formula; symmetry; case; method; density of states within about 0.4 eV of the Fermi energy [states/eV per atom]
Zr2Ti4NbN7; R-3m; Sn substituting for Ti (site 2 of 2), 8.33% Sn; PBEsol; 0.396